Simulation summary

We ran one-shot HSE06 on r2SCAN+rVV10 orbitals and geometries on a free-standing (011) slab of polar orthorhombic (Pca21) HfO$_{2}$ with 6 cation layers ([001] polar axis, 1×2 in-plane supercell, 1 extra O²⁻ on the positive surface and 1 missing from the negative surface per 74 Å²) (remark: not checked against measurements; the k-mesh can miss a band edge) and found that its χ (bulk CBM, P⁺ surface) is 0.78 eV and its electron affinity χ of the negatively poled surface, referenced to the bulk conduction band minimum is 1.44 eV. We ran one-shot HSE06 on r2SCAN+rVV10 orbitals and geometries on an isolated slab with 5 metal-atom layers built from bulk P21/c ZrO$_{2}$ in the (111) orientation (adsorbate density 4 H$_{2}$O/49 Å² on each face) (remark: not checked against measurements; sensitive to the arrangement of H; the k-mesh can miss a band edge) and found that its depth of the bulk conduction band minimum below the mean vacuum level of the two faces is 1.83 eV.